compound & space group & case & theory & remark & result \\
\hline
wet-etch step in which H$_{3}$PO$_{4}$ in water breaks the Si-O bond of the SiO$_{2}$ cluster model SiF$_{3}$-OSiH$_{3}$ & - & 1 extra explicit H2O, 1 M etchant, associative mechanism & ωB97M-V/C-PCM//B3LYP-D4 & this method missed its lab check & ΔG of the reactant complex vs. separated reactants (25 °C) 26.9 kJ/mol; G$_{rel}$ of the 1st intermediate (adduct, T = 25 °C, referenced to separated reactants) 17.9 kJ/mol; free energy of the second transition state (formation of the Si–O bond) relative to the isolated reactants at 25 °C 40.5 kJ/mol; ΔG(IM2) relative to isolated reactants (adduct, T = 25 °C) 35.3 kJ/mol; Gibbs free energy of the third intermediate (adduct) relative to the separated reactants at 25 °C 39.2 kJ/mol; fourth transition-state free energy with respect to infinitely separated reactants (hydrogen transfer, 25 °C) 44.1 kJ/mol \\
aqueous cleavage of the Si-N bond of Si(OPO(OH)2)(OH)2-NHSiH3 (a cluster model of nitride in phosphoric acid) by H3PO4 with H3O⁺ & - & microsolvated by 3 additional H2O, c(preassociated etchant) = 1 mol/L, associative path & ωB97M-V/SMD//B3LYP-D4 & this method missed its lab check; the change with temperature is unreliable; ωB97M-V's Si-N barriers are far below those from measured etch rates & Gibbs free energy of activation ΔG‡ at 80 °C for the greatest climb from the reactants or any previously reached minimum 28.6 kJ/mol; log10 of the Eyring rate constant per bond (s⁻¹) at 80 °C and 1 M preassociated etchant 8.6; Gibbs free energy of activation ΔG‡ at 160 °C for the greatest climb from the reactants or any previously reached minimum 46.3 kJ/mol; log10 of the Eyring rate constant per bond (s⁻¹) at 160 °C and 1 M preassociated etchant 7.4 \\
TiN & Fm-3m & ordered substitutional alloy with Zr occupying 1/8 of the Ti sites, neutral Ti7ZrN8 cell of symmetry Fm-3m, in tension along [100], other stresses relaxed & r2SCAN meta-GGA & - & volume change at 1% tensile strain 0.6 %; volume change at 2.5% tensile strain 1.6 %; volume change at 5% tensile strain 3.3 %; volume change at 7.5% tensile strain 5.0 %; volume change at 10% tensile strain 6.8 %; volume change at 12.5% tensile strain 8.5 % \\
gas-phase dissociative electron attachment e⁻ + TeMe(NEt2) → Te(NEt2)⁻ + CH3 & - & - & B2GP-PLYP-D3(BJ)//ωB97X-D3(BJ) & not checked against measurements & 0 K thermochemical threshold energy 0.38 eV \\
ZnSe (F-43m) with In on 3.12% of the Zn sites (6.9×10²⁰ cm⁻³) & - & periodic array of neutral dopants, at the undoped r2SCAN lattice, no spin-orbit coupling & TASK on r2SCAN geometries & not checked against measurements; its carriers are neither clearly free nor bound & calculated ⟨E⟩ − E$_{v}$ of the majority-spin impurity band in the bandgap 2.57 eV; calculated E$_{bottom}$(in-gap impurity band, majority spin) − E$_{V}$ 2.27 eV; calculated E$_{top}$ − E$_{VBM}$ of the majority-spin in-gap impurity band 2.63 eV; electron filling of the in-gap majority-spin dopant band 100 %; In character of the majority-spin in-gap impurity band 33 %; contribution of the atoms neighboring In to the majority-spin in-gap impurity band 51 % \\
a shorted capacitor of polar (Pca21) Hf0.5Zr0.5O2 (001) between Ti-ended TiN(111) electrodes & - & 8 cation planes thick, ordered alloy, rock-salt TiN strained to fit the film, abrupt single-domain model, polarization counted from cubic fluorite, with W in place of all the outermost cations and 1 O added for each outermost cation at its top interface, polarized away from the top interface & r2SCAN+rVV10 & the same calculation in HSE06 missed its lab check; the film became distorted at an interface & n-type SBH (polarization away from the interface) 2.20 eV; Schottky barrier for electrons Φ$_{Bn}$ (P toward the contact) 0.38 eV; hole barrier height for polarization directed away from the interface 2.39 eV; p-type Schottky barrier with polarisation pointing towards the interface 4.22 eV \\
amorphous indium-gallium oxide (1:5 In:Ga) & - & O atom (of a hydroxyl; neighbours Ga at 1.90 Å (which has 4 O), Ga at 2.06 Å (5 O); H at 0.977 Å; 0.98 Å from the defect) at interstitial H (charge +1; as a hydroxyl; nearest metals Ga at 2.4 Å, Ga at 2.6 Å, Ga at 2.9 Å, Ga at 2.9 Å and In at 3.1 Å) & LAK on r2SCAN geometries & such values missed their lab check; a learned potential made the glass; includes a lasting rearrangement of the glass & ¹⁷O QCC (C_Q) 6.31 MHz; EFG asymmetry parameter η 0.66 \\
cubic C & Fd-3m & Ge$_{\mathrm{C}}$–Mg$_{\mathrm{C}}$ center, μ$_{tot}$(q = -1) = 1 μB, μ$_{tot}$(q = -2) = 0 μB & HSE06 hybrid DFT & it has rearranged away from the named sites; the pair isn't bound at some charges & (2−/−) CTL above the VBM 4.89 eV; (2−/−) CTL below the CBM 0.41 eV \\
amorphous gallium-zinc oxide (2:1 Ga:Zn) & - & O atom (bonded to 3 Ga; 3.26 Å from the defect) at interstitial H (charge +1; as a hydroxyl; nearest metals Zn at 2.3 Å, Ga at 2.4 Å, Zn at 2.8 Å, Ga at 3.0 Å and Ga at 3.1 Å) & r2SCAN meta-GGA & not checked against measurements; a learned potential made the glass; without the cell's charged background, about 0.2 eV higher per unit of positive charge; with the core hole its sign may differ & initial-state O 1s core-level shift (CLS) from the mean O binding energy in the defect-free film 0.03 eV; initial-state contribution to the O 1s binding energy shift, referenced to the same atom with no defect present 0.05 eV \\
diffusion of the pair of substitutional Cu and a vacancy on Ni sites along the Σ9 (221)[1-10] symmetric tilt grain boundary in CsCl-type NiAl & - & - & GGA-PBEsol & not checked against measurements; a lower path may exist & migration barrier along [1-10] 2.10 eV \\
amorphous InGaZnO$_{4}$ with a surface OH density of 6.9 nm⁻² & - & band of the bend of OH bonded to two Zn (mixed with the twist of SiH2 bonded to two O; the higher in wavenumber of 2 such; one mode per cell) at the reacting site after the step O-H* + O-SiH2(NEt2)* → (O)2SiH2* + HNEt2 (earlier: SiH2(NEt2)2 binds at O-H and loses NEt2 as HNEt2), in-plane cell area of 1.2 nm² & GGA-PBEsol & such values missed their lab check in r2SCAN+rVV10; one small patch, and a learned potential made the glass; the product may have lower forms & vibrational frequency in the harmonic approximation 750 1/cm \\
single Sr atom on Se-deficient freestanding monolayer InSe, one Se atom removed from the top surface & - & where the adatom comes to rest from above, 2D periodic sheet model with 63 atoms & HSE06+rVV10 on r2SCAN+rVV10 geometries & - & HOMO energy referenced to vacuum at the atom-bearing face -4.47 eV; absolute LUMO level on the vacuum scale, atom side -3.29 eV \\
P-4m2 phase of GaAlAs$_{2}$ with cadmium substituted for 3.12% of its aluminum atoms (3.4×10²⁰ dopants per cm³) & - & ordered alloy supercell, periodic charge-neutral doping, pristine r2SCAN lattice constants, SOC not included & LAK on r2SCAN geometries & the same calculation in HSE06 missed its lab check & calculated energy gap change of the dopant-free host with an equal number of holes in a homogeneous neutralizing background 0.004 eV; increase in the optical gap ΔE$_{g}$,opt (undoped host, equal hole density in jellium) 0.156 eV; optical effective mass of the undoped host with the same number of holes in a jellium background 0.484 m0; unscreened Drude plasma frequency of the pure host with equivalent jellium-compensated hole doping 0.988 eV \\
the reaction AlH(CH3)2Cl* + Cu* → AlH(CH3)Cl* + Cu(CH3)* on Al/Cu-terminated η2-CuAl(001) (axes b < c < a) & - & - & RPBE//rev-vdW-DF2 & this method puts whole depositions too far uphill & ΔE$_{r}$ (each adsorbed species calculated separately) -0.32 eV \\
tetragonal GeO$_{2}$ & - & Si$_{\mathrm{O}}$, Δμ$_{i}$ = 0 for all elements, relative to the elemental phases & rev-vdW-DF2 with HSE06 band edges & an unsure finite-size correction; not checked against measurements & defect formation energy E^f for a mid-gap Fermi level 3.45 eV; thermodynamically stable charge state at E$_{F}$ = E$_{VBM}$ + E$_{g}$/2 4 e \\
amorphous indium-zinc oxide (5:1 In:Zn) & - & In atom (bonded to 5 O; 2.48 Å from the defect) at an O vacancy holding one H (charge -1; as H on metal; the missing O was bonded to 4 In; nearest metals In at 1.7 Å, In at 2.4 Å, In at 2.4 Å, In at 2.8 Å and Zn at 3.4 Å) & LAK on r2SCAN geometries & such values missed their lab check, which had only other elements; a learned potential made the glass; metals trap two of the electrons, and in HSE06 such forms are almost never as stable as charge +1 & ¹¹⁵In C_Q 172 MHz \\
hydroxylated α-cristobalite SiO$_{2}$(101) (single silanols, 4.9 OH/nm²) & - & O atom (in C4H9O2Sb; bonded to C and Sb; accepting an H bond from O; one of 2 alike) of the adsorbed product of the step O-Sb(OEt)2* + H → O-Sb(OEt)(OCHMe)* + H2 (earlier: Sb(OEt)3 binds at O-H and loses OEt as EtOH), surface coverage 0.61 nm⁻² & r2SCAN ΔSCF on r2SCAN+rVV10 geometries & not checked against measurements; the product may have lower forms & initial-state part of the O 1s shift (relative to O bonded to C and Sb in gaseous Sb(OEt)3) 0.91 eV \\
zinc-blende SiC & - & V$_{\mathrm{C}}$, μ$_{tot}$(q = +1) = 1 μB, μ$_{tot}$(q = 0) = 0 μB & HSE06 hybrid DFT & such barriers missed their lab check, and real ones can be far lower & electron capture barrier E$_{b}$ (classical, CCD, initial charge state q = +1) 0.02 eV; Marcus-theory energy barrier to electron capture, initial charge +1 0.03 eV; classical barrier for hole capture at charge state 0 (configuration-coordinate diagram) 0.59 eV; Marcus hole-capture barrier, q = 0 0.50 eV \\
diffusion of the Si self-interstitial along the coincidence interface of Si-terminated CoSi2(111) with Ti(0001) & - & 7:12 surface unit cells, twist angle 10.9°, in-plane strain in Ti of -2.2% and -2.2% & GGA-PBEsol & the same calculation in r2SCAN missed its lab check; an idealized interface; may depend on the cell's width; metastable, as the host can rebuild around the defect; the defect probably lies lower away from the interface; not relaxed in its magnetic state; the defect's lowest form includes an antisite, and might come apart; the interface was relaxed in a higher electronic state & segregation energy referenced to the identical defect in bulk CoSi$_{2}$ (negative values favor segregation) -1.22 eV \\
A-La$_{2}$O$_{3}$ & - & N$_{\mathrm{O}}$–Sr$_{\mathrm{La}}$ center, charge +3, spin 1/2, on the O site with 4 La at a mean 2.39 Å, about C1 symmetry, nucleus: La with 6 O at 2.36 to 2.60 Å and 1 N at 2.68 Å, 2.68 Å from the atom with the most spin, mean of 2 alike & HSE06 hybrid DFT & the isotropic part lacks core polarization & eigenvalue of the ¹³⁹La hyperfine interaction tensor with the smallest absolute value -8.87 MHz; intermediate-magnitude principal value of the HFC tensor A(¹³⁹La) -12.2 MHz; largest-magnitude principal value of the ¹³⁹La hyperfine tensor -12.9 MHz \\
zinc-blende GaAs & F-43m & Be on Ga's site next to a vacancy of As, charge +1, spin 1/2, about Cs symmetry, nucleus: Ga with 3 As at 2.45 to 2.46 Å, with the most spin & DD-PBE0 on HSE06 geometries & this charge is never the stable one; the isotropic part lacks core polarization & isotropic hyperfine parameter a(⁶⁹Ga) 756 MHz; anisotropic part (A∥ − a$_{iso}$)/2 of the ⁶⁹Ga hyperfine interaction 66.5 MHz \\
2H-MoS$_{2}$ & - & Cl$_{\mathrm{S}}$–O$_{\mathrm{S}}$ center, 2H polytype, at the measured lattice, charge +1, C3v symmetry, local vibrational mode: the 2nd highest of 3, 2-fold degenerate & RPBE & - & vibrational frequency in the harmonic approximation 490 1/cm \\
In$_{2}$O$_{3}$ in the amorphous state & - & O atom (bonded to 4 In; 1.74 Å from the defect) at interstitial H (charge +1; as a hydroxyl; nearest metals In at 2.6 Å, In at 2.6 Å, In at 2.6 Å, In at 2.7 Å and In at 2.8 Å) & LAK on r2SCAN geometries & such values missed their lab check; a learned potential made the glass & ¹⁷O QCC (C_Q) 2.74 MHz \\
fluorinated monoclinic HfO2(001), with 7.6 bridging F per nm² & - & N atom (bonded to 2 C, and to Hf of the surface) of intact adsorbed pyridine, coverage 0.95 per nm² & r2SCAN ΔSCF on r2SCAN+rVV10 geometries & its lab check passed, but had no case like this; one of several forms of this termination; the surface is metastable, as it has a lower form & N 1s binding energy (referenced to the vacuum level of the adsorbate-free surface, calibrated to one measured line) 405.57 eV \\
the aqueous cleavage of the Ti-O bond of Ti(OH)3-OTi(OH)3 (a cluster model of TiO2) by H2O2 (keeping its O-O bond) & - & 3 further explicit waters, etchant at 1 mol/L, a path on which the metal first binds the new group & ωB97M-V/C-PCM//B3LYP-D4 & this method missed its lab check; the metal has fewer neighbors than in many solids, so may react far more easily than its film; the metal may hold too few waters; ωB97M-V's barriers on metals are below measured ones; forms with a further bridge, which can be much lower, were left out & Gibbs free energy of activation ΔG‡ at 25 °C for the greatest climb from the reactants or any previously reached minimum 47.4 kJ/mol; log₁₀(k$_{TST}$/s⁻¹) per bond (25 °C, [etchant] = 1 M) 4.5 \\
WO$_{2}$Cl$_{2}$ + HF → WO(OH)Cl$_{2}$F (addition, gas phase) & - & - & ωB97X-D3(BJ) & - & q(W) (Hirshfeld, reactant 1) 0.78 e; H–F bond length (reacting bond, second reactant) 0.93 angstrom; H-F Mayer BO (reacting bond, reactant 2) 0.97 \\
the reaction SiH2I2* → SiHI2* + H* on Si-terminated NiSi2(111) precovered with 1.7 PF3 per nm² & - & 1.15 nm² cell & optB88-vdW//rev-vdW-DF2 & not checked against measurements; an adsorbed state may be short-lived & ΔE$_{r}$ (each adsorbed species calculated separately) -1.01 eV \\
bare Mo(110) & - & surface Mo atom (bonded to 10 Mo, and to 2 C of the adsorbate; 0.1 Å above the adsorbate-free surface's top heavy atom) beside intact adsorbed RuCp2, coverage 0.89 per nm² & RPBE ΔSCF on r2SCAN+rVV10 geometries & its lab check passed, but had no case like this; partly dissociated, with a bond stretched by over 18% & binding energy of the Mo 3d5/2 photoemission line (zero at the Fermi level, calibrated using one measured line) 227.80 eV; E$_{B}$(Mo 3d5/2) − E$_{B}$(substrate Mo 3d5/2) -0.09 eV \\
bare Ta(110) slab & - & N atom (in H3N2; bonded to 2 H and N, and to Ta of the surface) of the adsorbed product of the step N2H4 → NHNH2* + H* (N2H4 dissociates at a bond to H), surface coverage 0.81 nm⁻² & RPBE ΔSCF on r2SCAN+rVV10 geometries & not checked against measurements; the product may have lower forms & work-function-corrected N 1s BE shift (adsorbate-free surface Φ added) relative to N bonded to 2 H and N in gas-phase N$_{2}$H$_{4}$ -0.81 eV \\
amorphous gallium-zinc oxide (1:1 Ga:Zn) & - & O atom (bonded to 2 Ga and 2 Zn; 3.21 Å from the defect) at an O vacancy (charge 0; the missing O was bonded to 2 Ga and 1 Zn; nearest metals Ga at 1.6 Å, Zn at 1.7 Å, Ga at 2.8 Å, Zn at 3.0 Å and Ga at 3.2 Å) & r2SCAN meta-GGA & not checked against measurements; a learned potential made the glass; with the core hole its sign may differ & initial-state O 1s core-level shift (CLS) from the mean O binding energy in the defect-free film 0.79 eV; initial-state contribution to the O 1s binding energy shift, referenced to the same atom with no defect present -0.27 eV \\
layered hexagonal BeO doped with 50 cat% Mg, held flat & - & cell and ions relaxed to zero stress, single Be$_{24}$Mg$_{24}$O$_{48}$ SQS cell & HSE06 on r2SCAN+rVV10 geometries & not checked against measurements & total energy relative to the wurtzite structure 155.2 meV per formula unit \\
B3-type ZnO with cation-site occupancies of 4.17% Na and 4.17% Ga & - & cell and ions relaxed to zero stress, single Zn$_{44}$Na$_{2}$Ga$_{2}$O$_{48}$ SQS cell & HSE06 on r2SCAN+rVV10 geometries & this method missed its lab check & calculated energy gap (counting any defect levels) 2.04 eV \\